Mo8Ru [I4/mmm] | PBEsol | lowest optical phonon frequency at Γ (imaginary shown as negative): 123.5 cm⁻¹
Au7Pd5 [C2/m], (100) surface plane, 6.4 Å slab | r²SCAN | surface energy per unit area: 1.4 J m⁻²
VMnSb2O8 [Cmmm], (100) surface plane, 9.7 Å slab | r2SCAN+rVV10 | workfunction: 5.8 eV
GdNi2Al5 [C2/m] | PBEsol+DMFT (remark: 4f levels left out) | calculated electronic band gap: 0.0 eV
Ga3Pt4Sr2Si [C222], zinc atom occupying a gallium lattice site (4-fold site), 1 of 9 replaced | r²SCAN | lattice constant c: 9.917 Å | average nearest-neighbor distance at the 4-coordinate dopant site: 2.521 Å | atomic volume change ΔΩ/Ω0: -0.081 %
Cs2NH5 [Cm], neutral hydrogen monovacancy (site 1 of 4), 32-atom host supercell | optB86b-vdW | M_tot per cell: 1 μB | highest spin moment of any atom: 0.025 μB
V5GaAl2 [I4/mmm] | PET-OMat-S (machine-learned potential) | lowest optical phonon frequency at Γ (imaginary shown as negative): 148.6 cm⁻¹
AlGa2BP4 [P3m1] | PBEsol | calculated widest gap in the density of states around EF: 0.619 eV | calculated occupied-unoccupied gap: 0.619 eV
Tl2RbF7 [Cmmm] | N12 | me*: 0.44 m₀
ordered GaP0.5As0.25Sb0.25 [P2221], tin atom occupying an arsenic lattice site, 1 of 4 replaced | HSE06 | calculated occupied-unoccupied gap: 0.000 eV
MgHf3N4 [Pm-3m], neutral N vacancy (next to 6 Hf), 32-atom cell, from the pure elements | rev-vdW-DF2 (remark: doubtful: it includes the strain energy of another functional's geometry) | E_form: 4.2 eV
TaRu3Si2 [P4/mmm], neutral Ta-on-Ru antisite (14-fold site), 24-atom cell, from the pure elements | r2SCAN+SOC (remark: doubtful: it includes the strain energy of another functional's geometry) | E_form: 1.9 eV